Computed values

Within r²SCAN, Pd3Pb2Te2 (Pmmn) is found to have a ⟨V_Bader⟩(Pd) of 19.1 Å3, a ⟨V_Bader⟩(Pb) of 25.8 Å3 and a ⟨V_Bader⟩(Te) of 31.2 Å3.
BiAl5Ba5 (P-6m2) was studied in r²SCAN, where its interband part of Im ε(ω) at a photon energy of 3 eV equals 14 and its interband part of Im ε(ω) at a photon energy of 5 eV equals 3.9.
Within r²SCAN, ordered Hf1.5Ti1.5In (Immm) is found to have a net magnetic moment μ of 0.00 μB/atom.
SnSc3N2 (P63/mmc) was studied in HSE06, where its calculated electronic band gap Eg with SOC included equals 0.00 eV.
Within r²SCAN+rVV10, BiCa2Sb2 (Immm) is found to have a G of 21.1 GPa, a Young's modulus E of 55.1 GPa, a negative ratio of transverse to axial strain of 0.30, a ρ of 5.90 g/cc, a bulk modulus (K) of 46.3 GPa and a universal anisotropy factor AU of 1.5.
Within r²SCAN, MgLa5 (C2/m) is found to have a calculated bandgap of 0.00 eV.
MoCs2I6 (Fm-3m) was studied in r²SCAN+U+rVV10, where its E_f equals -1.01 eV/atom.
Within r²SCAN, EuAl4 (I4/mmm) is found to have an interband part of Im ε(ω) at a photon energy of 0.5 eV of 46, an interband part of Im ε(ω) at a photon energy of 0.75 eV of 32, an interband part of Im ε(ω) at a photon energy of 1 eV of 34, an interband part of Im ε(ω) at a photon energy of 1.25 eV of 25, an interband part of Im ε(ω) at a photon energy of 1.5 eV of 26 and an interband part of Im ε(ω) at a photon energy of 2 eV of 29.